Calculated properties

Task: estimate the PBE0-D3(BJ)//ωB97X-D3(BJ) result for the ligand-exchange pathway from RhCl(PF3)2 + Al(C2H5)3 to Rh(C2H5)(PF3)2 + Al(C2H5)2Cl in the gas phase (remark: not checked against measurements).
Answer: enthalpy change from reactants to products at 298 K -109.5 kJ mol⁻¹

Task: estimate the PBE0-D3(BJ)//ωB97X-D3(BJ) result for the ligand-exchange pathway from ScCl3 + BBr3 to ScBrCl2 + BBr2Cl in the gas phase (remark: not checked against measurements).
Answer: enthalpy change from reactants to products at 298 K -12.0 kJ mol⁻¹

Q: What does CCSD(T)//ωB97X-D3(BJ) give for the homogeneous gas-phase protolytic reaction between SiCl3F and HCl producing SiCl4 and HF?
A: The enthalpy change from reactants to products at 298 K is 55.2 kJ mol⁻¹.

Q: What does PW6B95-D3(BJ)//ωB97X-D3(BJ) give for the gas-phase protolysis TaH3Cp2 + CH3CH2OH → TaH2(CH3CH2O)Cp2 + H2 (remark: the same calculation in ωB97M-V missed its lab check on transition metals' reaction enthalpies)?
A: The enthalpy change from reactants to products at 298 K is -22.9 kJ mol⁻¹.

Q: What does CCSD(T)//ωB97X-D3(BJ) give for Sn(CH3)4 + CH3C(O)OH → Sn(CH3C(O)O)(CH3)3 + CH4 (protonolysis, gas phase)?
A: The enthalpy change from reactants to products at 298 K is -92.6 kJ mol⁻¹.

Task: estimate the PW6B95-D3(BJ)//ωB97X-D3(BJ) result for the gas-phase abstraction Pt(MeCp)(CH3)3 + F → Pt(MeCp)(CH2)(CH3)2 + HF (remark: the same calculation in ωB97M-V missed its lab check on transition metals' reaction enthalpies).
Answer: enthalpy change from reactants to products at 298 K -145.2 kJ mol⁻¹

Task: estimate the CCSD(T)//ωB97X-D3(BJ) result for the gas-phase protolysis RhCl3 + CH3SH → Rh(CH3S)Cl2 + HCl (remark: the same calculation in ωB97M-V missed its lab check on transition metals' reaction enthalpies; a ground state's spin is unsure; a large T1 diagnostic).
Answer: enthalpy change from reactants to products at 298 K -80.9 kJ mol⁻¹

Q: What does r2SCAN-D4//ωB97X-D3(BJ) give for the gas-phase abstraction by Cl from Cu(acetylacetonate)2, giving Cu(CH3C(O)CHC(CH2)O)(acetylacetonate) + HCl (acac: acetylacetonate) (remark: the same calculation in ωB97M-V missed its lab check on transition metals' reaction enthalpies)?
A: The enthalpy change from reactants to products at 298 K is -55.7 kJ mol⁻¹.

Task: estimate the r2SCAN-D4//ωB97X-D3(BJ) result for the gas-phase protolysis Ti(N(CH3)2)3Cp + HCOOH → Ti(N(CH3)2)2(HCOO)Cp + HN(CH3)2 (remark: the same calculation in ωB97M-V missed its lab check on transition metals' reaction enthalpies).
Answer: enthalpy change from reactants to products at 298 K -81.5 kJ mol⁻¹

Q: What does PW6B95-D3(BJ)//ωB97X-D3(BJ) give for the gas-phase protolysis Al(NH2)F2 + NH3 → Al(NH2)2F + HF?
A: The enthalpy change from reactants to products at 298 K is 92.2 kJ mol⁻¹.

Q: What does PW6B95-D3(BJ)//ωB97X-D3(BJ) give for the homogeneous gas-phase protolytic reaction between ScCl3 and CH3SH producing Sc(CH3S)Cl2 and HCl (remark: the same calculation in ωB97M-V missed its lab check on transition metals' reaction enthalpies)?
A: The enthalpy change from reactants to products at 298 K is 71.5 kJ mol⁻¹.

Q: What does r2SCAN-D4//ωB97X-D3(BJ) give for the gas-phase ligand exchange RuOF4 + SiCl4 → RuOClF3 + SiCl3F (remark: not checked against measurements)?
A: The enthalpy change from reactants to products at 298 K is -88.5 kJ mol⁻¹.

Task: estimate the ωB97M-V//ωB97X-D3(BJ) result for the homogeneous gas-phase protolytic reaction between Ga(CH3)2I and HI producing Ga(CH3)I2 and CH4.
Answer: enthalpy change from reactants to products at 298 K -133.1 kJ mol⁻¹, ΔG of reaction at 100 °C and 1 bar -129.8 kJ mol⁻¹, ΔG of reaction at 200 °C and 1 bar -128.7 kJ mol⁻¹, ΔG of reaction at 300 °C and 1 bar -127.4 kJ mol⁻¹ and ΔG of reaction at 400 °C and 1 bar -126.0 kJ mol⁻¹

Q: What does PBE0-D3(BJ)//ωB97X-D3(BJ) give for the gas-phase abstraction Rh(MeCp)(chd) + F → Rh(cyclo[CH2CHCHCHCHCH])(MeCp) + HF (chd: 1,3-cyclohexadiene) (remark: the same calculation in ωB97M-V missed its lab check on transition metals' reaction enthalpies)?
A: The enthalpy change from reactants to products at 298 K is -213.3 kJ mol⁻¹.

Q: What does ωB97M-V//ωB97X-D3(BJ) give for the ligand-exchange pathway from Ir(CH3)3F3 + Al(CH3)3 to Ir(CH3)4F2 + Al(CH3)2F in the gas phase (remark: not checked against measurements; strong spin-orbit coupling is left out)?
A: The enthalpy change from reactants to products at 298 K is -159.2 kJ mol⁻¹, the ΔG of reaction at 100 °C and 1 bar is -159.6 kJ mol⁻¹, the ΔG of reaction at 200 °C and 1 bar is -159.9 kJ mol⁻¹, the ΔG of reaction at 300 °C and 1 bar is -160.1 kJ mol⁻¹ and the ΔG of reaction at 400 °C and 1 bar is -160.4 kJ mol⁻¹.

Q: What does CCSD(T)//ωB97X-D3(BJ) give for the homogeneous gas-phase protolytic reaction between Ta(OH)Br4 and H2O producing Ta(OH)2Br3 and HBr (remark: the same calculation in ωB97M-V missed its lab check on transition metals' reaction enthalpies)?
A: The enthalpy change from reactants to products at 298 K is -8.7 kJ mol⁻¹.

Task: estimate the PW6B95-D3(BJ)//ωB97X-D3(BJ) result for the vapor-phase protolysis Rh(hfac)(CO)2 + N2H4 -> Rh(NH2NH)(CO)2 + Hhfac (Hhfac: hexafluoroacetylacetone (enol), hfac: hexafluoroacetylacetonate) (remark: the same calculation in ωB97M-V missed its lab check on transition metals' reaction enthalpies).
Answer: enthalpy change from reactants to products at 298 K 75.1 kJ mol⁻¹

Q: What does ωB97M-V//ωB97X-D3(BJ) give for the gas-phase abstraction Rh(MeCp)(chd) + Br → Rh(cyclo[C(CH2)CHCHCHCH])(chd) + HBr (chd: 1,3-cyclohexadiene) (remark: this method missed its lab check on transition metals' reaction enthalpies)?
A: The enthalpy change from reactants to products at 298 K is 25.8 kJ mol⁻¹, the ΔG of reaction at 100 °C and 1 bar is 16.2 kJ mol⁻¹, the ΔG of reaction at 200 °C and 1 bar is 13.4 kJ mol⁻¹, the ΔG of reaction at 300 °C and 1 bar is 10.4 kJ mol⁻¹ and the ΔG of reaction at 400 °C and 1 bar is 7.4 kJ mol⁻¹.

Q: What does CCSD(T)//ωB97X-D3(BJ) give for the insertion reaction SiH(CH3)3 + GeH2 → CH3GeH2SiH(CH3)CH3 in the gas phase?
A: The enthalpy change from reactants to products at 298 K is -160.2 kJ mol⁻¹.

Task: estimate the ωB97M-V//ωB97X-D3(BJ) result for the gas-phase ligand exchange Nb(N(CH3)2)5 + AlH(CH3)2 → NbH(N(CH3)2)4 + Al(N(CH3)2)(CH3)2 (remark: not checked against measurements).
Answer: enthalpy change from reactants to products at 298 K -37.4 kJ mol⁻¹, ΔG of reaction at 100 °C and 1 bar -47.6 kJ mol⁻¹, ΔG of reaction at 200 °C and 1 bar -49.3 kJ mol⁻¹, ΔG of reaction at 300 °C and 1 bar -50.8 kJ mol⁻¹ and ΔG of reaction at 400 °C and 1 bar -52.2 kJ mol⁻¹

Q: What does r2SCAN-D4//ωB97X-D3(BJ) give for the ligand-exchange pathway from GeCl3CH2CH3 + Zn(C2H5)2 to GeCl2(CH2CH3)2 + Zn(C2H5)Cl in the gas phase (remark: not checked against measurements)?
A: The enthalpy change from reactants to products at 298 K is -99.1 kJ mol⁻¹.

Q: What does PBE0-D3(BJ)//ωB97X-D3(BJ) give for the gas-phase reaction between IrH(CO)4 and atomic Cl yielding Ir(CO)4 and HCl by abstraction (remark: the same calculation in ωB97M-V missed its lab check on transition metals' reaction enthalpies; strong spin-orbit coupling is left out)?
A: The enthalpy change from reactants to products at 298 K is -131.6 kJ mol⁻¹.

Task: estimate the PW6B95-D3(BJ)//ωB97X-D3(BJ) result for the gas-phase protolysis Ta(CH3O)Cl4 + CH3OH → Ta(CH3O)2Cl3 + HCl (remark: the same calculation in ωB97M-V missed its lab check on transition metals' reaction enthalpies).
Answer: enthalpy change from reactants to products at 298 K -24.6 kJ mol⁻¹

Q: What does r2SCAN-D4//ωB97X-D3(BJ) give for the homogeneous gas-phase protolytic reaction between Ru(NH2)2F3 and NH3 producing Ru(NH2)3F2 and HF (remark: the same calculation in ωB97M-V missed its lab check on transition metals' reaction enthalpies)?
A: The enthalpy change from reactants to products at 298 K is 7.1 kJ mol⁻¹.